Simulation summary

HfTi3Ga4Sb4 [I4mm] | PET-OMat-S (machine-learned potential) | S-wave velocity of the polycrystalline material 2.250 km/s | θ_D^el 275.5 K
SrCd2Si2 [I4/mmm] | LDA | formation energy -0.31 eV atom⁻¹
GaAl6N3As4 [R3m], on the lattice of GaAl6N3P4 | HISS | calculated band gap E_g 0.00 eV
KNa2Au3P2 (potassium sodium gold phosphide) [R-3m], +4.5% shear strain between [1-100] and [0001] | r²SCAN | strain energy 2.522 meV atom⁻¹ | τ 0.775 GPa
CaCdZn2Te4 [R3m] | HSE06 | calculated smallest direct gap 1.675 eV
K6H4IBr [C2/m] | HSE06 | incompressibility 12 GPa
intermetallic NiSc [Cmcm] | GGA-PBEsol (remark: without LO-TO splitting) | ω_max(Γ) 247 cm^-1
WPtAg [P4/nmm] | HSE06 | incompressibility 190 GPa